At the r2SCAN level, Cu3SnSe2S2 (C2) shows a mean Bader charge (Cu) of 0.52 e, a mean Bader charge (Sn) of 1.35 e, a mean Bader charge (Se) of -0.64 e and a mean Bader charge (S) of -0.82 e.